Simulation summary

Rb2ZrBr6 (I4/m), neutral Br vacancy (5-fold site), 36-atom cell by PBEsol → net spin magnetisation per cell 1 μ_B, maximum atom-resolved spin moment 0.173 μ_B
Y3AlN (Pm-3m), Ge substituting for Al, 1 in 7 by r2SCAN+rVV10 → ΔE_sub -0.46 eV
HfTi3Si2C6 (P3m1), Ta substituting for Hf, 1 in 4 by mTASK → net spin magnetisation per cell 1 μ_B, maximum atom-resolved spin moment 0.119 μ_B
trigonal Hf₅SSe₉ (P3m1), neutral Se antisite on the S site, calculated in a cell of 60 atoms by r2SCAN+D3(BJ) → mean outward NN displacement Δr around the defect 0.035 Å, maximum host-atom displacement 0.043 Å
cubic MgPdPtZr (F4̄3m), Zn-for-Mg substitution, 1/8 substitution by r2SCAN+SOC → ΔE_sub 0.37 eV
rhombohedral NZnZr₂(112̄0) surface (R3̄m), 8.1-Å-thick slab by r2SCAN+SOC (remark: doubtful: it includes the strain energy of another functional's geometry) → E_surf 1.93 J m⁻²
VFeSb (P63/mmc), (11-20) surface, 4.3 Å film by PBEsol (remark: doubtful) → electron work function 4.32 eV
cotunnite hafnium oxide(010) surface, 6.6-Å-thick slab by HSE06 → calculated band-gap energy 6.56 eV; vs experiment: bulk HfO2 (monoclinic, P21/c): band gap = 6.0 eV (approximate)